r²SCAN predicts that TiVC (space group P4/nmm) has a ρλ along the c-axis of 11.29 10⁻¹⁶ Ω m².
GGA-PBEsol predicts that LaSc (space group #129) has a ρλ along the c-axis of 29.24 10⁻¹⁶ Ω m².
GGA-PBEsol gives AgCaGeSi2 (space group #107) a ρλ along the c-axis of 58.09 10⁻¹⁶ Ω m².
r²SCAN predicts that Sr2Au2GeSi (space group P4mm) (on the lattice of Sr2Rh2GeSi) has a ρλ along the c-axis of 43.77 10⁻¹⁶ Ω m².
GGA-PBEsol gives Mo2Zr3 (space group #166) a ρλ along the c-axis of 7.319 10⁻¹⁶ Ω m², a ν (Hill average) of 0.338, an aggregate compressional wave velocity V_P of 5.009 km s⁻¹, a polycrystalline shear wave velocity of 2.480 km s⁻¹ and a θ_D from elastic constants of 310.8 K.
r2SCAN+D3(BJ)-ATM gives AlB2-type ScB2 a ρλ along the c-axis of 11.91 10⁻¹⁶ Ω m².
r²SCAN gives Cu5Ag (space group #155) (using the RhCu5 cell parameters) a ρλ along the c-axis of 8.500 10⁻¹⁶ Ω m².
r²SCAN gives Al3Rh2Ru (space group #123) (using the RuCo2Al3 cell parameters) a ρλ along the c-axis of 18.51 10⁻¹⁶ Ω m².
GGA-PBEsol predicts that GaAs (space group #194) has a ρλ along the c-axis of 10.07 10⁻¹⁶ Ω m².
GGA-PBEsol gives AgCu (space group #129) a ρλ along the c-axis of 9.384 10⁻¹⁶ Ω m².
r²SCAN predicts that TaSe2 (space group #194) has a ρλ along the c-axis of 118.5 10⁻¹⁶ Ω m².
r²SCAN gives GaSi5 (space group #164) a ρλ along the c-axis of 5.623 10⁻¹⁶ Ω m².
GGA-PBEsol predicts that SnY2La (space group #123) has a ρλ along the c-axis of 22.17 10⁻¹⁶ Ω m².
r²SCAN predicts that Ga3AgCa (space group #119) (using the CaMgGa3 cell parameters) has a ρλ along the c-axis of 15.76 10⁻¹⁶ Ω m².
r²SCAN gives In2RhPt (space group #123) a ρλ along the c-axis of 7.471 10⁻¹⁶ Ω m².
r²SCAN predicts that Cu3Te2 (space group #164) has a ρλ along the c-axis of 23.15 10⁻¹⁶ Ω m².
r²SCAN gives PtRh2Ti3 (space group #123) (using the Sc3Rh2Pt cell parameters) a ρλ along the c-axis of 7.862 10⁻¹⁶ Ω m².
r²SCAN gives Al4Ti (space group #87) a ρλ along the c-axis of 20.45 10⁻¹⁶ Ω m².
r²SCAN gives Cu2TiCaGe (space group #119) a ρλ along the c-axis of 81.75 10⁻¹⁶ Ω m².
r²SCAN gives TaTi2ZrGe2 (space group #99) a ρλ along the c-axis of 24.47 10⁻¹⁶ Ω m².
r²SCAN gives Sc3Ru2Zn (space group P4/mmm) a ρλ along the c-axis of 9.631 10⁻¹⁶ Ω m².
r²SCAN predicts that Zn2Ni2WTi (space group #164) has a ρλ along the c-axis of 13.22 10⁻¹⁶ Ω m².
r²SCAN gives SnZnCa2N (space group #123) (using the Ca2MgSnN cell parameters) a ρλ along the c-axis of 11.30 10⁻¹⁶ Ω m².
r²SCAN gives ZnNiTi4 (space group #123) a ρλ along the c-axis of 25.82 10⁻¹⁶ Ω m².
r²SCAN predicts that AlY3Mg2 (space group #164) (using the Mg2Y3In cell parameters) has a ρλ along the c-axis of 18.18 10⁻¹⁶ Ω m².
r²SCAN gives CaZnLaAg (space group P4mm) a ρλ along the c-axis of 37.40 10⁻¹⁶ Ω m².
GGA-PBEsol gives NbSe2 (space group #194) a ρλ along the c-axis of 34.02 10⁻¹⁶ Ω m².
r²SCAN predicts that CuCaBa (space group #129) has a ρλ along the c-axis of 21.79 10⁻¹⁶ Ω m².
r²SCAN gives NiCuYP2 (space group #119) a ρλ along the c-axis of 7.355 10⁻¹⁶ Ω m².
r²SCAN gives Hf4SeS (space group #187) a ρλ along the c-axis of 44.30 10⁻¹⁶ Ω m².
GGA-PBEsol predicts that MoSi2 (space group #123) (using the MoAl2 cell parameters) has a ρλ along the c-axis of 7.975 10⁻¹⁶ Ω m².
r²SCAN predicts that RuCuAl2 (space group R3m) has a ρλ along the c-axis of 8.379 10⁻¹⁶ Ω m².